Simulation summary

RPBE run on FeAl [Pm-3m], in shear on (110) along [001], other stresses relaxed finished: Cauchy shear stress at 1.4% shear strain = 1.98 GPa, Cauchy shear stress at 3.5% shear strain = 4.90 GPa, Cauchy shear stress at 7% shear strain = 9.47 GPa, Cauchy shear stress at 10.5% shear strain = 13.4 GPa, Cauchy shear stress at 14% shear strain = 16.5 GPa
PBEsol run on V2AlC (vanadium aluminum carbide) [No. 194], MAX phase, [2-1-10] shear in the (0001) plane with the other five stress components relaxed finished: Cauchy shear stress at 15.8% shear strain = 14.9 GPa, Cauchy shear stress at 17.5% shear strain = 12.9 GPa
RPBE run on NiSi2 (nickel disilicide) [No. 225], cubic fluorite, shear plane (111), shear direction [11-2], all other σ_ij = 0 finished: Cauchy shear stress at 1.4% shear strain = 0.41 GPa, Cauchy shear stress at 3.5% shear strain = 1.07 GPa, Cauchy shear stress at 7% shear strain = 2.25 GPa, Cauchy shear stress at 10.5% shear strain = 3.50 GPa, Cauchy shear stress at 14% shear strain = 5.13 GPa, Cauchy shear stress at 17.5% shear strain = 7.20 GPa
r2SCAN run on CoFe (equiatomic iron-cobalt) [No. 221], shear plane (112), shear direction [-1-11], remaining stresses zero finished: Cauchy shear stress at 21% shear strain = 12.2 GPa, Cauchy shear stress at 22.3% shear strain = 12.3 GPa, Cauchy shear stress at 24.5% shear strain = 12.1 GPa, Cauchy shear stress at 28% shear strain = 10.9 GPa
RPBE run on ZrO2 [Pca21], polar orthorhombic structure, axes b < c < a, in shear on (001) along [010], other stresses relaxed finished: Cauchy shear stress at 1.4% shear strain = 1.01 GPa, Cauchy shear stress at 3.5% shear strain = 2.49 GPa, Cauchy shear stress at 5.2% shear strain = 3.66 GPa, Cauchy shear stress at 6.1% shear strain = 4.22 GPa, Cauchy shear stress at 7% shear strain = 4.75 GPa, Cauchy shear stress at 8.8% shear strain = 5.52 GPa
r2SCAN run on AlN (aluminum nitride) [No. 186], ordered alloy with bismuth at a site fraction x = 1/8 on the nitrogen sublattice, wurtzite-type, uncharged Al8N7Bi cell in space group P3m1, under pure shear stress along [-12-10] on (10-10), remaining stresses relaxed finished: Cauchy shear stress at 1.4% shear strain = 1.21 GPa, Cauchy shear stress at 3.5% shear strain = 3.00 GPa, Cauchy shear stress at 7% shear strain = 5.74 GPa, Cauchy shear stress at 10.5% shear strain = 7.89 GPa, Cauchy shear stress at 12.2% shear strain = 8.57 GPa, Cauchy shear stress at 14% shear strain = 8.86 GPa
RPBE run on PtSi (platinum silicide) [No. 62], MnP-type, b < a < c, (010)[001] shear, all other stress components relaxed (remark: in r2SCAN the structure is unstable, or nearly so, even before it's strained) finished: Cauchy shear stress at 1.4% shear strain = 1.17 GPa, Cauchy shear stress at 3.5% shear strain = 2.89 GPa, Cauchy shear stress at 7% shear strain = 5.44 GPa, Cauchy shear stress at 10.5% shear strain = 7.41 GPa, Cauchy shear stress at 14% shear strain = 8.33 GPa, Cauchy shear stress at 15.8% shear strain = 8.39 GPa